cubic Ir (Fm-3m), [1-10] step on the (110) surface, no reconstruction, monolayer-high
functional: r2SCAN+rVV10 on rescaled PBEsol geometries
remark: this method missed its lab check; not converged with the slab's thickness or the k-mesh; the unreconstructed terrace may be unstable against steps; run without spin, though a magnetic state lies lower
formation energy per unit step length extrapolated to the non-interacting step limit from terrace widths between 5.8 and 13.4 Å: -43.4 meV/Å

TiN (Fm-3m), open step along [11-2] on the N-ended (111) surface, unreconstructed, one layer high
functional: PBEsol
remark: the same calculation in r2SCAN+rVV10 missed its lab check; may include a rearrangement that the flat terrace's cell can't make; the unreconstructed terrace may be unstable against steps
formation energy per unit step length extrapolated to the non-interacting step limit from terrace widths between 4.5 and 13.4 Å: -383.3 meV/Å

cubic Rh (Fm-3m), [1-10] step on the (110) surface, no reconstruction, monolayer-high
functional: LDA on rescaled PBEsol geometries
remark: the same calculation in r2SCAN+rVV10 missed its lab check; not converged with the slab's thickness or the k-mesh
formation energy per unit step length extrapolated to the non-interacting step limit from terrace widths between 5.7 and 13.2 Å: -0.9 meV/Å